the product complex of the gas-phase protolysis YCp3 + HCl → YCp2Cl + CpH, singlet by PBE0-D3(BJ)//ωB97X-D3(BJ) (remark: not checked against measurements) -> H − H(separated reactants) at 298 K -106.5 kJ/mol
Si vacancy near the Al2O3/4H-SiC(0001) interface, Al2O3 on Si-face 4H-SiC(0001), interface 1, 3.3 Å deep in the 4H-SiC, site with 4 C neighbours by HISS (remark: one site in one model; shallow levels aren't counted; the defect moves or rebonds away from this site) -> stable charge state at the VBM of 4H-SiC 2 e, stable charge q for a Fermi energy at the 4H-SiC conduction-band edge -3 e
bixbyite In2O3 (Ia-3, cubic), O self-interstitial adjacent to Zr replacing In, energetically preferred configuration in each charge state by HSE06 (remark: not checked against measurements) -> relaxation volume for q = -1, EF at the VBM 7.1 Å^3, relaxation volume in charge state -1 with the Fermi level at the conduction band minimum 1.2 Å^3, minimum dE_f/dε over defect orientations for biaxial tensile strain in the (001) plane, q = -1, EF at the VBM -83 meV/%, maximum dE_f/dε over defect orientations for biaxial tensile strain in the (001) plane, q = -1, EF at the VBM -73 meV/%, strain derivative of the defect formation energy for uniaxial stress along [110] (tensile strain positive), charge state -1, EF at the VBM, minimum over defect orientations -53 meV/%, upper limit over orientations of the formation energy vs. tensile strain slope, uniaxial stress along [110], charge -1, Fermi energy at the valence band edge 1 meV/%
non-crystalline HfO2 layer over a non-crystalline InGa3Zn2O8 underlayer, In atom (bonded to 4 O at 2.02 to 2.10 Å; 3.0 Å from the defect's centre; 5.4 Å into the amorphous InGa3Zn2O8 from the interface) at an O vacancy with added 2 H (charge +2; 5.9 Å into the amorphous InGa3Zn2O8 from the interface) in a stack by r²SCAN ΔSCF on HSE06 geometries (remark: atoms' shifts narrowly missed their lab check; one small model of the interface; includes a wider rearrangement of the stack; atoms move off their sites; the passivant doesn't stay bonded at the defect) -> In 3d core-electron binding energy shift (ΔCEBE), zeroed at the interior average of the amorphous InGa3Zn2O8 film without the defect 0.48 eV